Computed values

[rev-vdW-DF2] tetragonal Rh2BaGeAs (I4mm) (remark: without LO-TO splitting): top optical phonon = 248 cm⁻¹
[HSE06] tetragonal CaSr4Ba (P4/mmm): calculated band gap = 0.00 eV
[SevenNet-0 (machine-learned potential)] tetragonal RhMoZrHf (P4mm): volume = 18.3 Å³ per atom
[PBEsol] tetragonal ZrY2N3 (I4/mmm) (remark: without LO-TO splitting): top optical phonon = 549 cm⁻¹